Computed values

- amorphous SiO2 with a surface OH concentration of 4.1 × 10¹⁴ cm⁻², etch step (*O)3Si(OH) + HF(g) + MeOH(g) → (*O)3SiF + CH3OH(g) + H2O(g) (HF replacing OH, with MeOH as the proton's relay), Si site with initial Si–O bond lengths of 1.59, 1.61, 1.64 and 1.65 Å, cell area 1.45 nm²: rev-vdW-DF2//r2SCAN+rVV10 (remark: not checked against measurements; one patch of a glass that a learned potential made; one site of one small amorphous model; the surface is metastable, as it has a lower form) E_ads of both molecules together before reaction (negative if bound) -1.47 eV, energy of reaction between the separated reactants and the separated products -0.06 eV, reaction energy ΔE = E(separated products) − E(separated reactants), best site found -0.25 eV, ΔE from separated reactants to adsorbed products, prior to desorption -0.85 eV